DFT results

1. Cu [Fm-3m], Fe on Cu's site at the top of the slip by 1/2[1-10] on (110): r²SCAN magnetic moment of the iron atom on the lattice site closest to the fault 2.94 μB, local magnetic moment on Fe in the bulk-like region away from the fault 2.96 μB